First-principles data

| formula | symmetry | theory | remark | enthalpy of mixing ΔH_mix from the P2/m end members CsRb2InBr4 and CsRb2InCl4 [meV per atom] |
|---|---|---|---|---|
| CsRb2InBr3Cl | Pm | r²SCAN+rVV10 | - | 5.054 |
| CsRb2InBr2Cl2 | P2/m | DFT-HSE06 | doubtful: the cell and its end members may not have kept one structure | 12.32 |